formula & case & theory & remark & thermodynamic threshold (T = 0 K) [eV] \\
\hline
the gas-phase dissociative ionization e⁻ + VF4 → VF3⁺ + F + 2 e⁻ & - & B2GP-PLYP-D3(BJ)//ωB97X-D3(BJ) & not checked against measurements; a structure keeps a stray imaginary mode & 14.66 \\
gas-phase dissociative ionization e⁻ + TMDSO → CH3SiH(O)CH3⁺ (rearranged) + SiHMe2 + 2 e⁻ & parent molecule: 1,1,3,3-tetramethyldisiloxane & CCSD(T)//ωB97X-D3(BJ) & not checked against measurements & 11.00 \\
gas-phase dissociative ionization e⁻ + GaH2(SMe) → GaH2⁺ + SMe + 2 e⁻ & - & B2GP-PLYP-D3(BJ)//ωB97X-D3(BJ) & not checked against measurements & 10.51 \\
the gas-phase ion-pair formation e⁻ + Pd(allyl)F → Pd(allyl)⁺ + F⁻ + e⁻ & - & B2GP-PLYP-D3(BJ)//ωB97X-D3(BJ) & not checked against measurements & 7.38 \\
the gas-phase dissociative ionization e⁻ + c-C3H6 → C3H5 (SMILES [CH]1CC1) + H⁺ + 2 e⁻ & parent molecule: cyclopropane & ωB97M-V//ωB97X-D3(BJ) & - & 18.06 \\
appearance of H⁺ from gaseous NbH5 under electron impact (co-products: NbH4 + 2 e⁻) & - & ωB97M-V//ωB97X-D3(BJ) & not checked against measurements & 15.77 \\
ionizing electron–InCl(NH3) collision producing InCl + NH3⁺ + 2e in the gas phase & - & CCSD(T)//ωB97X-D3(BJ) & not checked against measurements & 10.55 \\
gas-phase electron-impact dissociative ionization e + GeClI → GeCl⁺ + I + 2e & - & ωB97M-V//ωB97X-D3(BJ) & not checked against measurements & 9.96 \\